r2SCAN gives HoB2 (P6/mmm) a ρph(300 K) along the best-conducting direction (r2SCAN) of 13.73 μΩ cm, a ratio of the largest to the smallest principal resistivity calculated with r2SCAN of 1.08, a ρph(77 K) from Ziman's formula with r2SCAN of 1.37 μΩ cm, a phonon-limited temperature coefficient of resistivity α (300 K) of 0.47 % per K, a τ_Drude (300 K, r2SCAN) of 11.8 fs and a Drude plasma frequency calculated with r2SCAN of 5.43 eV.
r2SCAN gives CrB-type BNb a ρph(300 K) along the best-conducting direction (r2SCAN) of 8.37 μΩ cm.
r2SCAN gives PoTh (Pm3̄m) a ρph(300 K) along the best-conducting direction (r2SCAN) of 9.95 μΩ cm, a ratio of the largest to the smallest principal resistivity calculated with r2SCAN of 1, a ρph(77 K) from Ziman's formula with r2SCAN of 2.08 μΩ cm, a r2SCAN phonon-limited TCR at 300 K of 0.34 % per K, a τ_Drude (300 K, r2SCAN) of 29.9 fs and a Drude plasma frequency calculated with r2SCAN of 4.06 eV.
r2SCAN predicts that TiNbH4 (P4/mmm) has a ρph(300 K) along the best-conducting direction (r2SCAN) of 21.08 μΩ cm, a ratio of the largest to the smallest principal resistivity calculated with r2SCAN of 1.32, a ρph(77 K) from Ziman's formula with r2SCAN of 3.13 μΩ cm, a phonon-limited temperature coefficient of resistivity α (300 K) of 0.391 % per K, a τ_Drude (300 K, r2SCAN) of 12.5 fs and a Drude plasma frequency calculated with r2SCAN of 4.13 eV.
r2SCAN predicts that Al₉BaCo₂ (P6/mmm) has a ρph(300 K) along the best-conducting direction (r2SCAN) of 8.91 μΩ cm.
r2SCAN predicts that Cu3Au-type Ir₃Ti has a ρph(300 K) along the best-conducting direction (r2SCAN) of 13.21 μΩ cm.
r2SCAN predicts that Ca₂H₉NaRh₂ (P3̄m1) has a ρph(300 K) along the best-conducting direction (r2SCAN) of 24.57 μΩ cm, a ratio of the largest to the smallest principal resistivity calculated with r2SCAN of 1.87, a ρph(77 K) from Ziman's formula with r2SCAN of 3.57 μΩ cm, a r2SCAN phonon-limited TCR at 300 K of 0.573 % per K, a τ_Drude (300 K, r2SCAN) of 25.6 fs and a Drude plasma frequency calculated with r2SCAN of 2.32 eV.
r2SCAN predicts that YAlC (Cmcm) has a ρph(300 K) along the best-conducting direction (r2SCAN) of 14.43 μΩ cm, a ratio of the largest to the smallest principal resistivity calculated with r2SCAN of 2.3, a ρph(77 K) from Ziman's formula with r2SCAN of 1.91 μΩ cm, a r2SCAN phonon-limited TCR at 300 K of 0.46 % per K, a τ_Drude (300 K, r2SCAN) of 28.2 fs and a Drude plasma frequency calculated with r2SCAN of 2.77 eV.
r2SCAN gives HfLaN₂ (R3̄m) a ρph(300 K) along the best-conducting direction (r2SCAN) of 18.74 μΩ cm, a ratio of the largest to the smallest principal resistivity calculated with r2SCAN of 1.66, a ρph(77 K) from Ziman's formula with r2SCAN of 2.53 μΩ cm, a phonon-limited temperature coefficient of resistivity α (300 K) of 0.41 % per K, a τ_Drude (300 K, r2SCAN) of 8.1 fs and a Drude plasma frequency calculated with r2SCAN of 5.29 eV.
r2SCAN predicts that NaCl-type AsSn has a ρph(300 K) along the best-conducting direction (r2SCAN) of 9.39 μΩ cm, a ratio of the largest to the smallest principal resistivity calculated with r2SCAN of 1, a ρph(77 K) from Ziman's formula with r2SCAN of 1.69 μΩ cm, a r2SCAN phonon-limited TCR at 300 K of 0.35 % per K, a τ_Drude (300 K, r2SCAN) of 6.7 fs and a Drude plasma frequency calculated with r2SCAN of 8.80 eV.
r2SCAN gives LaRuGe (P4/nmm) a ρph(300 K) along the best-conducting direction (r2SCAN) of 55.57 μΩ cm, a ratio of the largest to the smallest principal resistivity calculated with r2SCAN of 1.43, a ρph(77 K) from Ziman's formula with r2SCAN of 13.24 μΩ cm, a r2SCAN phonon-limited TCR at 300 K of 0.35 % per K, a τ_Drude (300 K, r2SCAN) of 6.7 fs and a Drude plasma frequency calculated with r2SCAN of 3.24 eV.
r2SCAN predicts that LuS₂Y (P4/mmm) has a ρph(300 K) along the best-conducting direction (r2SCAN) of 27.04 μΩ cm, a ratio of the largest to the smallest principal resistivity calculated with r2SCAN of 1.01, a ρph(77 K) from Ziman's formula with r2SCAN of 5.42 μΩ cm, a r2SCAN phonon-limited TCR at 300 K of 0.35 % per K, a τ_Drude (300 K, r2SCAN) of 3.6 fs and a Drude plasma frequency calculated with r2SCAN of 7.07 eV.
r2SCAN predicts that CaPtH2 (P4/mmm) has a ρph(300 K) along the best-conducting direction (r2SCAN) of 6.61 μΩ cm.
r2SCAN predicts that CrB-type PtTh has a ρph(300 K) along the best-conducting direction (r2SCAN) of 13.83 μΩ cm, a ratio of the largest to the smallest principal resistivity calculated with r2SCAN of 1.22, a ρph(77 K) from Ziman's formula with r2SCAN of 3.27 μΩ cm, a r2SCAN phonon-limited TCR at 300 K of 0.34 % per K, an electron momentum relaxation time at 300 K (Drude model) of 12.5 fs and a Drude plasma frequency calculated with r2SCAN of 5.13 eV.
r2SCAN gives AgZr₂ (I4/mmm) a ρph(300 K) along the best-conducting direction (r2SCAN) of 22.68 μΩ cm.
r2SCAN gives B2 NiAl (Pm-3m) a ρph(300 K) along the best-conducting direction (r2SCAN) of 5.48 μΩ cm, a ratio of the largest to the smallest principal resistivity calculated with r2SCAN of 1, a ρph(77 K) from Ziman's formula with r2SCAN of 0.76 μΩ cm, a r2SCAN phonon-limited TCR at 300 K of 0.37 % per K, an electron momentum relaxation time at 300 K (Drude model) of 16.8 fs and a Drude plasma frequency calculated with r2SCAN of 7.30 eV.
r2SCAN predicts that BaPt2Cd2 (I4/mmm) has a ρph(300 K) along the best-conducting direction (r2SCAN) of 13.58 μΩ cm, a ratio of the largest to the smallest principal resistivity calculated with r2SCAN of 1.54, a ρph(77 K) from Ziman's formula with r2SCAN of 3.85 μΩ cm, a r2SCAN phonon-limited TCR at 300 K of 0.34 % per K, an electron momentum relaxation time at 300 K (Drude model) of 14.2 fs and a Drude plasma frequency calculated with r2SCAN of 4.40 eV.
r2SCAN gives K₅Rb₂SnZn (P6̄m2) a ρph(300 K) along the best-conducting direction (r2SCAN) of 5.51 μΩ cm, a ratio of the largest to the smallest principal resistivity calculated with r2SCAN of 44.54, a ρph(77 K) from Ziman's formula with r2SCAN of 1.81 μΩ cm, a r2SCAN phonon-limited TCR at 300 K of 0.341 % per K, a τ_Drude (300 K, r2SCAN) of 64.6 fs and a Drude plasma frequency calculated with r2SCAN of 3.05 eV.
r2SCAN predicts that C15 CaPd2 (Fd-3m) has a ρph(300 K) along the best-conducting direction (r2SCAN) of 21.30 μΩ cm, a ratio of the largest to the smallest principal resistivity calculated with r2SCAN of 1, a ρph(77 K) from Ziman's formula with r2SCAN of 4.36 μΩ cm, a r2SCAN phonon-limited TCR at 300 K of 0.35 % per K, a τ_Drude (300 K, r2SCAN) of 15.7 fs and a Drude plasma frequency calculated with r2SCAN of 3.83 eV.
r2SCAN predicts that AlNb₂Sb₃ (P4̄m2) has a ρph(300 K) along the best-conducting direction (r2SCAN) of 33.95 μΩ cm, a ratio of the largest to the smallest principal resistivity calculated with r2SCAN of 1.81, a ρph(77 K) from Ziman's formula with r2SCAN of 5.80 μΩ cm, a r2SCAN phonon-limited TCR at 300 K of 0.367 % per K, a τ_Drude (300 K, r2SCAN) of 38.1 fs and a Drude plasma frequency calculated with r2SCAN of 1.79 eV.
r2SCAN gives Lu₂RuZn (Fm3̄m) a ρph(300 K) along the best-conducting direction (r2SCAN) of 15.95 μΩ cm.
r2SCAN predicts that HfGeTe (P4/nmm) has a ρph(300 K) along the best-conducting direction (r2SCAN) of 11.26 μΩ cm, a ratio of the largest to the smallest principal resistivity calculated with r2SCAN of 16.35, a ρph(77 K) from Ziman's formula with r2SCAN of 2.35 μΩ cm, a r2SCAN phonon-limited TCR at 300 K of 0.37 % per K, a τ_Drude (300 K, r2SCAN) of 22.1 fs and a Drude plasma frequency calculated with r2SCAN of 3.68 eV.
r2SCAN predicts that C₂ScTa (R3̄m) has a ρph(300 K) along the best-conducting direction (r2SCAN) of 17.91 μΩ cm, a ratio of the largest to the smallest principal resistivity calculated with r2SCAN of 1.03, a ρph(77 K) from Ziman's formula with r2SCAN of 1.74 μΩ cm, a r2SCAN phonon-limited TCR at 300 K of 0.477 % per K, a τ_Drude (300 K, r2SCAN) of 19.7 fs and a Drude plasma frequency calculated with r2SCAN of 3.71 eV.
r2SCAN predicts that Ga₂Zr (Cmmm) has a ρph(300 K) along the best-conducting direction (r2SCAN) of 16.70 μΩ cm, a ratio of the largest to the smallest principal resistivity calculated with r2SCAN of 1.77, a ρph(77 K) from Ziman's formula with r2SCAN of 3.17 μΩ cm, a r2SCAN phonon-limited TCR at 300 K of 0.362 % per K, a τ_Drude (300 K, r2SCAN) of 13.6 fs and a Drude plasma frequency calculated with r2SCAN of 4.20 eV.
r2SCAN predicts that Ca2Pd2Cu (Immm) has a ρph(300 K) along the best-conducting direction (r2SCAN) of 6.61 μΩ cm, a ratio of the largest to the smallest principal resistivity calculated with r2SCAN of 1.76, a ρph(77 K) from Ziman's formula with r2SCAN of 1.51 μΩ cm, a r2SCAN phonon-limited TCR at 300 K of 0.349 % per K, a τ_Drude (300 K, r2SCAN) of 27.8 fs and a Drude plasma frequency calculated with r2SCAN of 4.74 eV.
r2SCAN gives ScCu2Al (Fm-3m) a ρph(300 K) along the best-conducting direction (r2SCAN) of 13.55 μΩ cm, a ratio of the largest to the smallest principal resistivity calculated with r2SCAN of 1, a ρph(77 K) from Ziman's formula with r2SCAN of 2.18 μΩ cm, a r2SCAN phonon-limited TCR at 300 K of 0.366 % per K, a τ_Drude (300 K, r2SCAN) of 13.6 fs and a Drude plasma frequency calculated with r2SCAN of 5.16 eV.
r2SCAN gives Al₃MgNiY (Cmcm) a ρph(300 K) along the best-conducting direction (r2SCAN) of 7.50 μΩ cm, a ratio of the largest to the smallest principal resistivity calculated with r2SCAN of 3.58, an electron-phonon resistivity at 77 K in the Ziman approximation of 1.63 μΩ cm, a r2SCAN phonon-limited TCR at 300 K of 0.382 % per K, a τ_Drude (300 K, r2SCAN) of 19.3 fs and a Drude plasma frequency calculated with r2SCAN of 4.36 eV.
r2SCAN predicts that AcGe₂NiSi (I4mm) has a ρph(300 K) along the best-conducting direction (r2SCAN) of 9.84 μΩ cm, a ratio of the largest to the smallest principal resistivity calculated with r2SCAN of 3.46, an electron-phonon resistivity at 77 K in the Ziman approximation of 1.83 μΩ cm, a r2SCAN phonon-limited TCR at 300 K of 0.372 % per K, a τ_Drude (300 K, r2SCAN) of 16.4 fs and a Drude plasma frequency calculated with r2SCAN of 4.82 eV.
r2SCAN gives Be₂Pt₃Sr (P6/mmm) a ρph(300 K) along the best-conducting direction (r2SCAN) of 4.16 μΩ cm, a ratio of the largest to the smallest principal resistivity calculated with r2SCAN of 4.29, a ρph(77 K) from Ziman's formula with r2SCAN of 1.44 μΩ cm, a r2SCAN phonon-limited TCR at 300 K of 0.38 % per K, a τ_Drude (300 K, r2SCAN) of 16.3 fs and a Drude plasma frequency calculated with r2SCAN of 5.93 eV.
r2SCAN gives L12 Al₃Ti a ρph(300 K) along the best-conducting direction (r2SCAN) of 10.83 μΩ cm and an electronic contribution to the thermal conductivity at 300 K of 68 W m⁻¹ K⁻¹.
r2SCAN gives Ca₂GaGe (Amm2) a ρph(300 K) along the best-conducting direction (r2SCAN) of 15.77 μΩ cm.
r2SCAN predicts that Th3NiGa2Al3 (P-62m) has a ρph(300 K) along the best-conducting direction (r2SCAN) of 62.19 μΩ cm, a ratio of the largest to the smallest principal resistivity calculated with r2SCAN of 1.26, a ρph(77 K) from Ziman's formula with r2SCAN of 11.15 μΩ cm, a r2SCAN phonon-limited TCR at 300 K of 0.36 % per K, an electron momentum relaxation time at 300 K (Drude model) of 9.0 fs and a Drude plasma frequency calculated with r2SCAN of 2.86 eV.